compound & symmetry & case & expt. & theory & remark & result \\
\hline
Pt2BiTe3 & P-3m1, no. 164 & Sb_Bi, on 1 of 6 sublattice sites & - & mBEEF & doubtful: it includes the strain energy of another functional's geometry & ΔE_sub -0.16 eV \\
Ga2Al2P3As & P3m1, no. 156 & P_Al^{0} (next to 4 P), supercell of 32 atoms & - & r2SCAN & doubtful: the k-mesh, or the interpolation on it, may be too coarse & average outward displacement of the defect's nearest neighbors -0.023 Å; maximum change in position of a host atom 0.113 Å \\
Co3Zn & R-3m & (11-20) surface, 5.0 Å film & - & r2SCAN & - & magnetic moment per atom 1.36 Bohr magnetons per atom \\
Ag2In2SiS6 & Cc & Ga substituting for Si, 1 in 4 & undoped Ag2In2SiS6 (Cc): optical gap = 2.06 eV (single crystal, 200 K) & PBEsol & - & theoretical largest spacing between adjacent energy levels near the Fermi level 0.750 eV; theoretical energy gap between occupied and unoccupied states 0.000 eV \\
YGaAl2 & P4/mmm, no. 123 & - & - & WC & - & D(E) averaged from about 0.4 eV below to about 0.4 eV above EF 0.354 states/eV per atom \\
LaAgOSe & P4/nmm, no. 129 & - & - & PBEsol & without LO-TO splitting & maximum zone-center phonon frequency (no LO-TO splitting) 427 cm-1 \\
YScIr & Pnma, no. 62 & - & - & PBEsol & without LO-TO splitting & maximum zone-center phonon frequency (no LO-TO splitting) 252 cm-1 \\
In4GaAl3Sb8 & Cm, no. 8 & Ge_Al (site 3 of 3), dopant: Ge, 11.1% & - & PBEsol & - & theoretical energy gap between occupied and unoccupied states 0.000 eV \\
(100)-oriented Sn3Si6C surface & Imm2, no. 44 & thickness t = 7.8 Å & - & r²SCAN+SOC & - & D(E) averaged from about 0.2 eV below to about 0.2 eV above EF 0.168 states/eV per atom \\
Co5Pt6Ni & Immm & neutral Pt vacancy (next to 6 Co, 2 Ni and 4 Pt), 36-atom cell, from the pure elements & - & MACE-MPA-0 (machine-learned potential) & - & formation energy E_f 1.94 eV \\
La5Ga2Sn & I4/mcm, no. 140 & Sn_Ga^{0}, 32-atom supercell, referenced to the pure elements & - & SG4 & doubtful: it includes the strain energy of another functional's geometry & formation energy E_f -0.85 eV \\
Zr2Ti3VC6 & P4/mmm, no. 123 & Ta_Ti (site 2 of 2), on 1 of 12 sublattice sites & - & PBEsol & - & D(E) averaged from about 0.4 eV below to about 0.4 eV above EF 0.291 states/eV per atom \\
BaPdP & P6_3/mmc, no. 194 & - & - & HSE06 & doubtful: it includes the strain energy of another functional's geometry & E_f -1.08 eV/atom \\
YLuSc2O6 & R3, no. 146 & - & - & r2SCAN & - & a-axis lattice constant 5.523 Å; cell length c 14.40 Å \\
SnMoSe3Te & P3m1 & I substituting for Te, 1 in 4 & - & HSE06 & - & D(E) averaged from about 0.4 eV below to about 0.4 eV above EF 0.231 states/eV per atom \\
Cs5CuSb2 & R-3m, no. 166 & Va_Sb^{0}, 32-atom supercell, referenced to the pure elements & - & LDA & doubtful: it includes the strain energy of another functional's geometry & formation energy E_f 3.36 eV \\